{"compound": "Mg3Pd4Al2", "space_group": "No. 164", "system": "Ni_Pd defect (8-fold site), 1 in 16", "method": "N12", "remark": "doubtful: it includes the strain energy of another functional's geometry", "substitution energy [eV]": 0.82}
{"compound": "cubic gallium(III) antimonide", "system": "Si_Sb defect, 1 in 16", "method": "MACE-MPA-0 (machine-learned potential)", "substitution energy [eV]": 0.62}
{"compound": "PdIn", "space_group": "Pm-3m", "system": "Al substituting for Pd, 1 in 16", "method": "DFT (r2SCAN)", "electronic DOS in a window of about ±0.4 eV centered on the Fermi energy [states/eV per atom]": 0.309}
{"compound": "Cu3Au5", "space_group": "No. 38", "method": "BEEF-vdW", "remark": "doubtful: it includes the strain energy of another functional's geometry", "enthalpy of mixing ΔH_mix with respect to pure P63/mmc copper and P63/mmc gold [meV atom⁻¹]": -9.301}